hybrid DFT (HSE06) predicts that Ba3 Ce2 N6 U1 in C2/m, monoclinic has a largest unsigned sphere-projected magnetic moment among uranium sites of 0.90 Bohr magnetons.
hybrid DFT (HSE06) predicts that Ba2PdScO6 in Fm-3m has a largest unsigned sphere-projected magnetic moment among palladium sites of 0.26 Bohr magnetons and a largest unsigned sphere-projected magnetic moment among oxygen sites of 0.12 Bohr magnetons.
hybrid DFT (HSE06) predicts that Ag3 F12 Pb4 in Im3̄, cubic has a largest unsigned sphere-projected magnetic moment among silver sites of 0.18 Bohr magnetons.
hybrid DFT (HSE06) predicts that VAs3O9 in Cc has a largest unsigned sphere-projected magnetic moment among vanadium sites of 1.54 Bohr magnetons.
hybrid DFT (HSE06) predicts that ZnCoO(PO4) in P-1 has a largest unsigned sphere-projected magnetic moment among cobalt sites of 3.02 Bohr magnetons.
hybrid DFT (HSE06) gives Ba1 Cd2 Co1 F8 in P2/m, monoclinic a largest unsigned sphere-projected magnetic moment among cobalt sites of 2.67 Bohr magnetons.
hybrid DFT (HSE06) gives Co1 F7 Y1 in P2₁/c, monoclinic a largest unsigned sphere-projected magnetic moment among cobalt sites of 0.90 Bohr magnetons.
hybrid DFT (HSE06) predicts that Na2MnU2(C2O4)6·4H2O in P-1 has a largest unsigned sphere-projected magnetic moment among manganese sites of 4.30 Bohr magnetons and a largest unsigned sphere-projected magnetic moment among uranium sites of 1.75 Bohr magnetons.
hybrid DFT (HSE06) predicts that O6 Se1 Sr1 V1 in P3̄1c, trigonal has a largest unsigned sphere-projected magnetic moment among vanadium sites of 0.77 Bohr magnetons.
hybrid DFT (HSE06) predicts that Fe2 O9 Sr3 Y1 in P3̄m1, trigonal has a largest unsigned sphere-projected magnetic moment among iron sites of 3.18 Bohr magnetons.
hybrid DFT (HSE06) gives SrCrAsO6 in P312 a largest unsigned sphere-projected magnetic moment among chromium sites of 0.99 Bohr magnetons.
hybrid DFT (HSE06) predicts that As1 F12 Rb6 in R3̄, rhombohedral has a largest unsigned sphere-projected magnetic moment among fluorine sites of 0.17 Bohr magnetons.
hybrid DFT (HSE06) predicts that Sr4IrO6 in R-3c has a largest unsigned sphere-projected magnetic moment among iridium sites of 0.52 Bohr magnetons.
hybrid DFT (HSE06) gives Ag1 Mn4 O8 in C2/m, monoclinic a largest unsigned sphere-projected magnetic moment among manganese sites of 3.16 Bohr magnetons.
hybrid DFT (HSE06) gives C₁₀H₁₀CuN₆O₆ in P1̄, triclinic a largest unsigned sphere-projected magnetic moment among copper sites of 0.72 Bohr magnetons.
hybrid DFT (HSE06) gives Ag1 Cd1 F6 Rb2 in I4/mmm, tetragonal a largest unsigned sphere-projected magnetic moment among silver sites of 0.62 Bohr magnetons.
hybrid DFT (HSE06) predicts that Ba3 Fe2 Np1 O9 in P3̄m1, trigonal has a largest unsigned sphere-projected magnetic moment among iron sites of 3.93 Bohr magnetons and a largest unsigned sphere-projected magnetic moment among neptunium sites of 1.17 Bohr magnetons.
hybrid DFT (HSE06) predicts that Ba1 O4 Pd2 in I4₁/a, tetragonal has a largest unsigned sphere-projected magnetic moment among palladium sites of 0.42 Bohr magnetons and a largest unsigned sphere-projected magnetic moment among oxygen sites of 0.25 Bohr magnetons.
hybrid DFT (HSE06) gives Cl6 Cs1 Mg1 Pb1 in P312, trigonal a largest unsigned sphere-projected magnetic moment among lead sites of 0.20 Bohr magnetons and a largest unsigned sphere-projected magnetic moment among chlorine sites of 0.11 Bohr magnetons.
hybrid DFT (HSE06) predicts that Cu1 Ni1 Se2 in P1̄, triclinic has a largest unsigned sphere-projected magnetic moment among nickel sites of 1.12 Bohr magnetons.
hybrid DFT (HSE06) gives Co1 F2 I2 in Cmmm, orthorhombic a largest unsigned sphere-projected magnetic moment among cobalt sites of 2.80 Bohr magnetons, a largest unsigned sphere-projected magnetic moment among iodine sites of 0.27 Bohr magnetons and a largest unsigned sphere-projected magnetic moment among fluorine sites of 0.19 Bohr magnetons.
hybrid DFT (HSE06) predicts that C₁₈H₂₀CuN₂O₁₀S₂ in P1̄, triclinic has a largest unsigned sphere-projected magnetic moment among copper sites of 0.72 Bohr magnetons.
hybrid DFT (HSE06) predicts that Br2 Cl4 Cs2 V1 in I4/mmm, tetragonal has a largest unsigned sphere-projected magnetic moment among vanadium sites of 0.96 Bohr magnetons.
hybrid DFT (HSE06) gives Al1 O4 W1 in Cmmm, orthorhombic a largest unsigned sphere-projected magnetic moment among tungsten sites of 0.35 Bohr magnetons.
hybrid DFT (HSE06) predicts that Cu1 Ni3 Se4 in P4̄m2, tetragonal has a largest unsigned sphere-projected magnetic moment among nickel sites of 1.42 Bohr magnetons.
hybrid DFT (HSE06) predicts that Sm3Os2O10 in P-1 (remark: 4f moments left out) has a largest unsigned sphere-projected magnetic moment among osmium sites of 0.66 Bohr magnetons and a largest unsigned sphere-projected magnetic moment among oxygen sites of 0.10 Bohr magnetons.
hybrid DFT (HSE06) gives As1 K1 Rb1 in Pmma, orthorhombic a largest unsigned sphere-projected magnetic moment among arsenic sites of 0.16 Bohr magnetons.
hybrid DFT (HSE06) gives CsLiMnCl6 in P312 a largest unsigned sphere-projected magnetic moment among manganese sites of 3.18 Bohr magnetons.
hybrid DFT (HSE06) gives Li3 Pa2 Rh1 Se6 in C2/m, monoclinic a largest unsigned sphere-projected magnetic moment among protactinium sites of 0.90 Bohr magnetons.
hybrid DFT (HSE06) gives Cl9 Mn2 Rb3 Sn1 in P3̄m1, trigonal a largest unsigned sphere-projected magnetic moment among manganese sites of 4.45 Bohr magnetons.
hybrid DFT (HSE06) gives GaMoO4 in I41md a largest unsigned sphere-projected magnetic moment among molybdenum sites of 0.52 Bohr magnetons.
hybrid DFT (HSE06) predicts that Cl6 Cu1 Rb1 Ru1 in C2, monoclinic has a largest unsigned sphere-projected magnetic moment among ruthenium sites of 0.74 Bohr magnetons and a largest unsigned sphere-projected magnetic moment among copper sites of 0.67 Bohr magnetons.